| compound | system | method | remark | result |
|---|---|---|---|---|
| reaction Rh(MeCp)(chd)* + O* → Rh(MeCp)* + cyclo[CH(O)CHCH2CH2CHCH]* on Rh(100) | chd: 1,3-cyclohexadiene | rev-vdW-DF2 | this method puts whole depositions too far uphill; an adsorbed state has a lower form, perhaps behind a barrier; a ligand is bound by another atom than usual; an adsorbate's ring lies on the surface, and has nearly left its metal | energy of reaction with all species adsorbed separately -2.25 eV |
| reaction MoI$_4$* + SiCl$_3$* → MoI$_3$* + SiCl$_3$I* on Mo/Si-terminated tetragonal MoSi$_2$(110) | - | RPBE//rev-vdW-DF2 | this method puts whole depositions too far uphill | energy of reaction with all species adsorbed separately 0.65 eV |
| I atom transfer from adsorbed AlFI$_2$ to the Al-terminated Ni$_2$Al$_3$(10$\bar{1}$1) surface, leaving AlFI* | - | RPBE//rev-vdW-DF2 | this method puts whole depositions too far uphill | energy of reaction with all species adsorbed separately -0.18 eV |
| the reaction Hf(NH)I4* → HfI4* + NH* on Hf/N-terminated HfN(100) | - | r2SCAN+rVV10//rev-vdW-DF2 | this method puts whole depositions too far uphill | energy of reaction with all species adsorbed separately 0.78 eV |
| surface reaction HCN_ad → CH_ad + N_ad on Si-terminated NbSi$_2$(10$\bar{1}$2) in the presence of 3.9 coadsorbed Cl per nm² | surface cell area 1.53 nm² | optB88-vdW//rev-vdW-DF2 | not checked against measurements | energy of reaction with all species adsorbed separately -1.05 eV |
| amorphous phase of Nb$_2$O$_5$ | reaction Nb-O + H2S → Nb-SH + H-O of one molecule with one Nb-O bond, attack on Nb bonded to 5 O, cleaving one 1.83 Å bond to O that bridges 2 Nb at 109°, site chosen for low product energy | r2SCAN+rVV10 | this method missed its lab check on reaction energies; a learned potential made the glass; other bonds change too; the search is unsure in glasses with a metal; the attacked bond doesn't fully break | ΔE$_r$ with respect to the isolated gas molecule and the empty glass host (exothermic if < 0) -0.70 eV |
| fluorinated α-Al$_2$O$_3$(1$\bar{1}$02) (8.2 nm⁻² terminal F, 8.2 nm⁻² bridging F) | etch step *AlF + *O + HF(g) + H2O(g) → *AlF-F + *O-H + H2O(g), where F is shared with Al (HF splitting its H-F bond over AlF and O, with H2O as the proton's relay), at a site with one Al that starts bonded to O at 1.83, O at 1.85, O at 1.88, O at 1.94, O at 2.00 and F at 1.93 Å, 1.22 nm² cell | HSE06-D3(BJ)//r2SCAN+rVV10 | not checked against measurements; other bonds change too; the surface is metastable, as it has a lower form | reaction energy from separated reactants to separated products 0.49 eV; reaction energy ΔE at the most favourable site found (isolated reactants to isolated products) -0.45 eV |
| GaF3(01-12) at its fivefold site | ligand transfer F* + SiCl4 → Cl* + SiFCl3, which hands Cl to a top Ga atom (originally bonded to 5 F; already with 2 Cl in place of as many F), 2.01 nm² cell | HSE06-D3(BJ)//r2SCAN+rVV10 | not checked against measurements; other bonds change too; the ligand ends on another atom | reaction energy from the separated reactants to the separated products -0.83 eV; energy change on desorption of the gaseous product 0.08 eV |
| elementary step SiH$_2$Br$_2$* + * → SiHBr$_2$* + H* on W(110) | - | RPBE//rev-vdW-DF2 | not checked against measurements | energy of reaction with all species adsorbed separately -0.41 eV |
| amorphous phase of ZnSnO$_3$ | reaction Sn-O + H2 → Sn-H + H-O of one molecule with one Sn-O bond, single 2.11 Å bond chosen for low E$_{TS}$, 6 O around the attacked Sn, 1 Zn and 2 Sn around the leaving O, whose other bonds make 116° and 133° with this one | PBE0-D3(BJ) on r2SCAN+rVV10 geometries | the same calculation in r2SCAN+rVV10 missed its lab check on reaction energies; a learned potential made the glass; other bonds change too; the search is unsure in glasses with a metal; reducing the cations instead may be far more favourable; the molecule falls apart with no barrier; includes a lasting rearrangement of the glass | ΔE$_r$ with respect to the isolated gas molecule and the empty glass host (exothermic if < 0) 0.29 eV |
| elementary step PH$_2$* + * → PH* + H* on Pt(111) | - | rev-vdW-DF2 | not checked against measurements | energy of reaction with all species adsorbed separately -0.70 eV |
| reaction Ir(MeCp)* + H* → Ir* + MeCpH* on Ir(100) | MeCpH: 1-methylcyclopentadiene | r2SCAN+rVV10//rev-vdW-DF2 | this method puts whole depositions too far uphill | energy of reaction with all species adsorbed separately 0.81 eV |
| adsorbate-free TiN(100) | reaction TiCl4 → TiCl3* + Cl* (dissociative adsorption), 1.16 nm² surface cell | rev-vdW-DF2//r2SCAN+rVV10 | not checked against measurements; a structure isn't fully relaxed | E$_{rxn}$ (product vs. separated reactants) -2.78 eV |
| SiClN(CH$_3$)$_2$* → N(CH$_3$)$_2$* + SiCl* on Co/Si-terminated CoSi$_2$(110) | - | RPBE//rev-vdW-DF2 | not checked against measurements | energy of reaction with all species adsorbed separately -0.70 eV |
| reaction Zr(N(CH3)2)3(Cp)* + H* → Zr(N(CH3)2)2(Cp)* + HN(CH3)2* on Si-terminated ZrSi2(021) (axes c < a < b) | - | rev-vdW-DF2 | this method puts whole depositions too far uphill | energy of reaction with all species adsorbed separately -1.15 eV |
| CH$_2$N* → HCN* + H* on the Sc/Si-terminated ScSi(010) surface (lattice constants c < a < b) | - | optB88-vdW//rev-vdW-DF2 | not checked against measurements | energy of reaction with all species adsorbed separately 0.11 eV |
| surface step Al(N(CH$_3$)$_2$)2(EtCp)(a) → Al(N(CH$_3$)$_2$)2(a) + EtCp(a) on Al/Ru-terminated RuAl (110) | - | RPBE//rev-vdW-DF2 | this method puts whole depositions too far uphill; an adsorbate's ring lies on the surface, and has nearly left its metal | energy of reaction with all species adsorbed separately -0.18 eV |
| amorphous phase of TeO$_2$ | reaction Te-O + H2O → Te-OH + H-O of one molecule with one Te-O bond, mean from a sample of 3 typical bonds | r2SCAN on r2SCAN+rVV10 geometries | the same calculation in r2SCAN+rVV10 missed its lab check on reaction energies; a learned potential made the glass; many such bonds gave no path; at some sites the attacked bond doesn't fully break | ΔE$_r$ with respect to the isolated gas molecule and the empty glass host (exothermic if < 0) 0.39 eV |
| the reaction H2* + I* → HI* + H* on Al/Cu-terminated η2-CuAl(001) (axes b < c < a) | - | r2SCAN+rVV10//rev-vdW-DF2 | not checked against measurements | energy of reaction with all species adsorbed separately 1.43 eV |
| amorphous phase of LaAlO$_3$ | reaction Al-O + HCl → Al-Cl + H-O of one molecule with one Al-O bond, one representative site: d(Al–O) = 1.76 Å, attacked Al neighbors 4 O, leaving O neighbors 2 Al + 1 La, ∠Al–O–X = 120°, 134° from this bond | PBE0-D3(BJ) on r2SCAN+rVV10 geometries | the same calculation in r2SCAN+rVV10 missed its lab check on reaction energies; a learned potential made the glass; other bonds change too; the search is unsure in glasses with a metal; the molecule falls apart with no barrier; the attacked bond doesn't fully break | ΔE$_r$ with respect to the isolated gas molecule and the empty glass host (exothermic if < 0) 0.57 eV |
| adsorbate-free Ge-terminated Si(001) surface with 2×1 periodicity | reaction Al (second layer) + Ge (top layer) → Al (top layer) + Ge (second layer) (direct exchange between the top two layers; the two bonded atoms swap places directly, with no adatom or vacancy to help), 2.36 nm² surface cell | rev-vdW-DF2//r2SCAN+rVV10 | not checked against measurements; the reference surface relaxed to a lower form | ΔE$_{rxn}$, product at the best site found -0.30 eV |
| (001)-(2×1) surface of Ge, clean away from the reaction site | reaction SiHCl2* → SiCl2* + H* (decomposition of an adsorbed fragment; the group's H moves to a surface Ge atom that is two bonds from its site, and its Si atom bonds to a surface Ge atom that is two bonds from its site) at the two atoms of one dimer (Ge-SiHCl2 and Ge-H), 2.56 nm² surface cell | rev-vdW-DF2//r2SCAN+rVV10 | not checked against measurements; a state with two lone dangling bonds may have a lower, spin-polarized form | energy of reaction 0.35 eV |
| reaction C2* → 2 C* on Al-terminated D023-ZrAl3(110) | - | optB88-vdW//rev-vdW-DF2 | not checked against measurements | energy of reaction with all species adsorbed separately 0.17 eV |
| dissociation step H$_2$(a) → 2 H(a) over Ru(0001) with an adlayer of 5.9 CO per nm² | surface cell area 1.02 nm² | RPBE//rev-vdW-DF2 | not checked against measurements | energy of reaction with all species adsorbed separately -0.59 eV |